Computed values

DFT (r2SCAN) predicts that the (110) surface of AlTiN2 (aluminum titanium nitride) (space group P4/mmm, #123) (top layer AlTiN2, then AlTiN2) has an average surface stress (fxx + fyy)/2 (positive in tension) of 4.6 N/m.
DFT (r2SCAN) gives the (111) surface of spinel Rh2MgO4 (top layer a half layer of Rh, then Mg) an average surface stress (fxx + fyy)/2 (positive in tension) of -0.6 N/m.
DFT (r2SCAN) gives the (010) surface of AgAsSeS (space group Pm, #6) (top layer a half layer of AgSe, then AsS) an average surface stress (fxx + fyy)/2 (positive in tension) of 0.2 N/m.
DFT (r2SCAN) gives the (001) surface of Nb4O5 (niobium oxide) (space group P42/nmc, #137) (top layer 2 Nb, then 5 O) an average surface stress (fxx + fyy)/2 (positive in tension) of 1.3 N/m.
DFT (r2SCAN) gives the (10-11) surface of Sc4PtAg2In intermetallic (space group R-3m, #166) (top layer a half layer of In, then Sc) an average surface stress (fxx + fyy)/2 (positive in tension) of 1.2 N/m.
DFT (r2SCAN) gives the (101) surface of MnPdSb4 (space group P2/m) (ending in Sb over Sb and MnPd) an average surface stress (fxx + fyy)/2 (positive in tension) of 0.5 N/m.
DFT (r2SCAN) predicts that the (001) surface of PrCuSb2 (praseodymium copper antimonide) (space group P4/nmm, #129) (top layer a half layer of Sb, then Pr) has an average surface stress (fxx + fyy)/2 (positive in tension) of 0.1 N/m.
DFT (r2SCAN) gives the (112) surface of Fe6AlGe (iron aluminum germanide) (space group P4/mmm, #123) (top layer Fe6AlGe, then Fe6AlGe) an average surface stress (fxx + fyy)/2 (positive in tension) of 2.6 N/m.
DFT (r2SCAN) gives the (001) surface of MnP-type IrSi (space group Pnma, #62) (top layer Si, then Ir) an average surface stress (fxx + fyy)/2 (positive in tension) of -2.2 N/m.
r2SCAN+rVV10 gives the (10-10) surface of YbCd2Sb2 (ytterbium cadmium antimonide) (space group P-3m1, #164) (top layer Cd (out of CdSb), then Sb (out of CdSb) and Yb) an average surface stress (fxx + fyy)/2 (positive in tension) of 1.2 N/m.
DFT (r2SCAN) predicts that the (0001) surface of SrAl2Si2 (space group P-3m1) (ending in Al over Si) has an average surface stress (fxx + fyy)/2 (positive in tension) of 0.1 N/m.
r2SCAN+rVV10 predicts that the (010) surface of Ge2SiS4 (space group P21/c, #14) (top layer S, then 2 S) has an average surface stress (fxx + fyy)/2 (positive in tension) of 0.1 N/m.
DFT (r2SCAN) gives the (100) surface of ErCu4Au (space group F-43m) (ending in half a plane of Au over 2 Cu) an average surface stress (fxx + fyy)/2 (positive in tension) of 0.8 N/m.
DFT (r2SCAN) gives the (0001) surface of HfRh4Al3 intermetallic (space group R-3m, #166) (top layer a half layer of Hf, then Rh) an average surface stress (fxx + fyy)/2 (positive in tension) of 3.0 N/m.
DFT (r2SCAN) gives the (100) surface of Nd2Ni2In intermetallic (space group P4/mbm, #127) (top layer a half layer of In, then Ni) an average surface stress (fxx + fyy)/2 (positive in tension) of 0.8 N/m.
DFT (r2SCAN) predicts that the (100) surface of FeSnRuO6 (iron tin ruthenium oxide) (space group P42nm, #102) (top layer 3 O, then FeSnRu) has an average surface stress (fxx + fyy)/2 (positive in tension) of -0.9 N/m.